Simulation summary

We ran r2SCAN+rVV10 on Ba2CaPt4Sb3 (No. 115) and found that its absorption of a small sphere in water (400 to 700 nm) is 19 μm²/μm³ and its absorption of a small sphere in water (700 to 1350 nm) is 7.4 μm²/μm³.
When Sc2MoRu3 (No. 65) is calculated with r2SCAN meta-GGA, the resistivity times mean free path along worst axis is 32.9 ×10⁻¹⁶ Ω m².
When TiFeAl5 (No. 123) is calculated with r2SCAN meta-GGA, the mean interband ε2 from 800 to 2500 nm is 27.
When Ca3YAl8 (R3m) is calculated with r2SCAN meta-GGA, the plasma frequency is 4.75 eV, the rms Fermi velocity is 6.72 ×10⁵ m/s, the resistivity times mean free path is 15.0 ×10⁻¹⁶ Ω m², the lowest plasma frequency is 4.46 eV, the highest plasma frequency is 4.88 eV and the resistivity times mean free path along best axis is 14.3 ×10⁻¹⁶ Ω m².
When tribarium tungstate (Ba3WO6) (No. 2) is calculated with r2SCAN shifted to the HSE06 gap, the onset of direct absorption at 1 per μm is 4.63 eV, the theoretical onset above band gap is 0.35 eV, the onset of direct absorption at 10 per μm is 5.02 eV, the direct absorption at 589 nm is 0.00 per μm and the efficiency of an ideal solar cell 0.5 μm thick by direct absorption is 0.0 %.
When orthorhombic silver chromate is calculated with r2SCAN meta-GGA, the elastic constant (C44) is 5.1 GPa, the elastic constant (C55) is 14.6 GPa and the elastic constant (C66) is 6.5 GPa.
We ran r2SCAN meta-GGA on Li4Lu2O5 (No. 65) and found that its hole mass (along c) is 0.35 m_e, its hole mass (along a) is 3.3 m_e and its hole mass (along b) is 8.4 m_e.
We ran r2SCAN meta-GGA on La2Pd2Zn3 (No. 12) and found that its states at the Fermi level per eV per atom of its element (La 5d) is 1.02, its states at the Fermi level per eV per atom of its element (La 4f) is 0.10, its states at the Fermi level per eV per atom of its element (Pd 4d) is 0.14 and its states at the Fermi level per eV per atom of its element (Zn 3d) is 0.008.
When C3H8N4O2S (No. 14) is calculated with r2SCAN+rVV10 shifted to the HSE06 gap, the refractive index at long wavelengths is 1.72, the electronic permittivity is 2.96, the refractive index at 589 nm is 1.76, the birefringence at long wavelengths is 0.270, the birefringence at 589 nm is 0.305 and the Abbe number is 25.
When C14H16F2O2 (No. 2) is calculated with HSE06 hybrid DFT, the theoretical band gap is 5.29 eV.
We ran r2SCAN+rVV10 on Ni2CoSe6 (No. 12) and found that its unscreened plasma energy of free electrons is 2.71 eV, its least unscreened plasma energy over polarisations is 1.82 eV, its lowest plasmon is 20.76 eV, its sunlight absorbed by an opaque piece is 48 %, its daylight through a 10 nm film is 26 % and its width of hyperbolic range is 0.00 eV.
We ran r2SCAN meta-GGA on Sc5Ru4Al (No. 123) and found that its energy of formation is -0.59 eV/atom.
When SrCa7Mn6Ti2O24 (No. 38) is calculated with r2SCAN+U, the field gradient Vzz (Sr) is -4.45 ×10²¹ V/m², the field gradient's asymmetry (Sr) is 0.42, the quadrupole coupling size (Sr) is 32.8 MHz, the highest NQR line (Sr) is 5.39 MHz, the field gradient Vzz (Ti) is -3.20 ×10²¹ V/m² and the field gradient's asymmetry (Ti) is 0.09.
When strontium nitride bromide (Sr2NBr) (No. 194) is calculated with r2SCAN+rVV10, the mean electron mass is 0.67 m_e.
When Rb3Tl3AgCl8 (No. 12) is calculated with r2SCAN+rVV10, the largest spin moment within a sphere is 0.40 μB.
We ran r2SCAN meta-GGA on Na2ZnF5 (Immm) and found that its permittivity at 633 nm (ε1) is 0.58 and its permittivity at 633 nm (ε2) is 1.0.